trigonal VSSe (P3m1, No. 156) by vdW-DF-cx => electronic density of states near the Fermi level (within about 0.4 eV) 0.534 states/eV per atom, near-EF spin polarization -13.99 %, maximum local spin moment 0.793 Bohr magnetons
cubic AuIn5Se8 (F-43m, No. 216) by DFT (PBEsol) => electronic density of states near the Fermi level (within about 0.4 eV) 0.253 states/eV per atom
rhombohedral TlIn (R-3m, No. 166) by r2SCAN+rVV10 => electronic density of states near the Fermi level (within about 0.4 eV) 0.509 states/eV per atom
orthorhombic Ba3ZrRuSnO9 (Amm2, No. 38) by TPSS => electronic density of states near the Fermi level (within about 0.4 eV) 0.180 states/eV per atom, near-EF spin polarization -65.52 %, maximum local spin moment 1.371 Bohr magnetons
Ta2AsP (P-6m2), P-6m2 order with 25% unlike pairs by DFT (PBE) => electronic density of states near the Fermi level (within about 0.4 eV) 0.191 states/eV per atom
trigonal WV3Se7Te (P3m1, No. 156) by PBE+D3(BJ) => electronic density of states near the Fermi level (within about 0.4 eV) 0.404 states/eV per atom, near-EF spin polarization -22.87 %, maximum local spin moment 0.876 Bohr magnetons
ZrTi5N6 (C2/m), +1% uniaxial strain along [100] by MS2 => electronic density of states near the Fermi level (within about 0.4 eV) 0.403 states/eV per atom
orthorhombic HfVO4 (Pmc2_1, No. 26) by DFT (PBE) => electronic density of states near the Fermi level (within about 0.4 eV) 0.190 states/eV per atom, near-EF spin polarization 82.95 %, maximum local spin moment 1.131 Bohr magnetons
orthorhombic Nb2WVO8 (Pmmm, No. 47) by DFT (PBEsol) => electronic density of states near the Fermi level (within about 0.4 eV) 0.483 states/eV per atom, near-EF spin polarization 27.67 %, maximum local spin moment 1.730 Bohr magnetons
Ta5N6 (P63/mcm) by DFT (PBE) (remark: doubtful) => electronic density of states near the Fermi level (within about 0.4 eV) 0.280 states/eV per atom
tetragonal YScV2Si4S4 (I4mm, No. 107), +2.4% biaxial strain in (001), no Poisson relaxation by RPBE => electronic density of states near the Fermi level (within about 0.4 eV) 0.479 states/eV per atom
orthorhombic Sn2MnO4 (Fmmm, No. 69) by DFT (PBE) => electronic density of states near the Fermi level (within about 0.4 eV) 0.108 states/eV per atom, maximum local spin moment 2.629 Bohr magnetons
rhombohedral Ba3Au2 (R-3, No. 148), external pressure of 2 GPa by DFT (PBEsol) => electronic density of states near the Fermi level (within about 0.4 eV) 0.834 states/eV per atom
orthorhombic TiAu3Al8 (C222, No. 21) by DFT (PBE) => electronic density of states near the Fermi level (within about 0.4 eV) 0.426 states/eV per atom
Ba3Sn2Te7 (I4/mmm), at 2 GPa by DFT (PBEsol) (remark: doubtful) => electronic density of states near the Fermi level (within about 0.4 eV) 0.328 states/eV per atom
trigonal HfTaV4N6 (P3m1, No. 156) by DFT (PBE) => electronic density of states near the Fermi level (within about 0.4 eV) 0.724 states/eV per atom